First-principles data

Cs2ZnCl4F [P4/mmm] by TM (remark: doubtful: it includes the strain energy of another functional's geometry) → E$_{mix}$ (ref. Cs$_2$ZnF$_5$ and Cs$_2$ZnCl$_5$, both P4/mmm) 27.75 meV atom⁻¹
Cs$_2$ZnCl$_2$F$_3$ [Cmmm, No. 65] by PBEsol (remark: doubtful: the cell and its end members may not have kept one structure) → E$_{mix}$ (ref. Cs$_2$ZnF$_5$ and Cs$_2$ZnCl$_5$, both P4/mmm) -40.10 meV atom⁻¹